Simulation summary

crystal & space group & method & remark & band gap by HSE06 [eV] \\
\hline
MgFeO3 & R3 & HSE06 hybrid DFT & - & 1.82 \\
Cr$_3$ReO$_8$ & Cmmm & HSE06 hybrid DFT & - & 0.53 \\
NdMnReO$_6$ & P2$_1$ & HSE06 hybrid DFT & 4f levels left out & 2.34 \\
K$_2$PdRuO$_6$ & Imma & HSE06 hybrid DFT & - & 0.38 \\
NaMnSb & P4/nmm & HSE06 hybrid DFT & - & 1.28 \\
zinc-blende CoO & F-43m & HSE06 hybrid DFT & - & 2.36 \\
AgNiF$_3$ & R$\bar{3}$ & HSE06 hybrid DFT & - & 3.50 \\
LaNb$_3$O$_6$ & Cm & HSE06 hybrid DFT & - & 2.17 \\
Ba$_3$MnO$_4$ & Fm$\bar{3}$m & HSE06 hybrid DFT & - & 1.17 \\
RbRuBrF$_5$ & P2$_1$/m & HSE06 hybrid DFT & - & 1.16 \\
CsLiMn$_2$As$_2$ & P4/nmm & HSE06 hybrid DFT & - & 1.54 \\
CaUF$_6$ & P2$_1$/m & HSE06 hybrid DFT & - & 3.56 \\